{"compound": "SrPbTi6O14", "space_group": "Pm", "method": "DFT (PBEsol)", "E_f [eV per atom]": -3.0}
{"compound": "trigonal RhPt4Cu7", "space_group": "P-3m1", "method": "DFT (r2SCAN)", "E_f [eV per atom]": -0.1}
{"compound": "monoclinic MnCu2Zn6", "space_group": "C2/m", "method": "PET-OMat-S (machine-learned potential)", "remark": "not the ground state", "E_f [eV per atom]": 0.0}
{"compound": "orthorhombic ordered Cd0.6Zn0.4S0.6Se0.4", "space_group": "Imm2", "method": "r²SCAN+rVV10", "remark": "doubtful: it includes the strain energy of another functional's geometry", "E_f [eV per atom]": -0.8}
{"compound": "tetragonal Ta3Ru2Al", "space_group": "P4/mmm", "method": "OFR2", "remark": "doubtful: it includes the strain energy of another functional's geometry", "E_f [eV per atom]": -0.2}
{"compound": "monoclinic ScClI2", "space_group": "C2/m", "method": "r²SCAN+D3(BJ)", "E_f [eV per atom]": -2.0}
{"compound": "TaVCrCo", "space_group": "I4/mmm", "method": "DFT (PBEsol)", "E_f [eV per atom]": -0.1}
{"compound": "trigonal ordered Cd0.875Hg0.125Se0.875Te0.125", "space_group": "P3m1", "method": "hybrid DFT (HSE06)", "E_f [eV per atom]": -0.7}
{"compound": "monoclinic MoCrAs4", "space_group": "Cm", "method": "DFT (LDA)", "remark": "doubtful: it includes the strain energy of another functional's geometry", "E_f [eV per atom]": -0.2}
{"compound": "monoclinic MnFePd4Al8", "space_group": "P2/m", "method": "DFT (r2SCAN)", "E_f [eV per atom]": -0.6}
{"compound": "monoclinic Zr2NiGe2", "space_group": "C2/m", "method": "DFT (LDA)", "remark": "doubtful: it includes the strain energy of another functional's geometry", "E_f [eV per atom]": -0.8}
{"compound": "hexagonal ScPd6Ge2", "space_group": "P-62m", "method": "WC", "E_f [eV per atom]": -0.6}
{"compound": "ScRe2", "space_group": "P63/mmc", "method": "DFT (LDA)", "remark": "doubtful: it includes the strain energy of another functional's geometry", "E_f [eV per atom]": -0.3}
{"compound": "monoclinic In3SbS6", "space_group": "P2_1/m", "method": "r²SCAN+SOC", "remark": "doubtful: it includes the strain energy of another functional's geometry", "E_f [eV per atom]": -0.6}
{"compound": "LaAu2AgAl2", "space_group": "P-3m1", "method": "hybrid DFT (HSE06)", "remark": "doubtful: it includes the strain energy of another functional's geometry", "E_f [eV per atom]": -0.6}
{"compound": "orthorhombic Nb2WVS8", "space_group": "Pmm2", "method": "rVV10", "E_f [eV per atom]": -1.0}
{"compound": "hexagonal Sr3IrN3", "space_group": "P6_3/m", "method": "PET-MAD-S 1.6 (machine-learned potential)", "E_f [eV per atom]": -0.7}
{"compound": "Rb2ThPbS4", "space_group": "P2/m", "method": "MACE-MPA-0 (machine-learned potential)", "E_f [eV per atom]": -1.4}
{"compound": "trigonal U4ReOsAl6", "space_group": "P-3m1", "method": "SevenNet-l3i5 (machine-learned potential)", "E_f [eV per atom]": -0.3}
{"compound": "TaTi3Cu3", "space_group": "P6mm", "method": "PET-OMAD-S (machine-learned potential)", "E_f [eV per atom]": -0.1}
{"compound": "GeBiGaTe4", "space_group": "C2/m", "system": "sheet, 1 layer", "method": "vdW-DF2", "E_f [eV per atom]": -0.1}
{"compound": "K2O6ICl", "space_group": "Pm", "method": "MACE-MPA-0 (machine-learned potential)", "E_f [eV per atom]": -1.0}
{"compound": "tetragonal lithium metaaluminate (LiAlO2)", "space_group": "I4_1/amd", "method": "MACE-MPA-0 (machine-learned potential)", "E_f [eV per atom]": -2.8, "measured": "LiAlO2 (γ, P41212): formation enthalpy -1188.7 kJ/mol (298.15 K, solution calorimetry)"}
{"compound": "rhombohedral Fe2Co3Ni2", "space_group": "R3m", "method": "PET-OMat-S (machine-learned potential)", "E_f [eV per atom]": 0.0}